## Sr2MgBiSb [No. 36]
HSE06 results
theoretical E_gap: 1.2 eV

## InSbSeS2 [P21/m]
HSE06 results
theoretical E_gap: 1.7 eV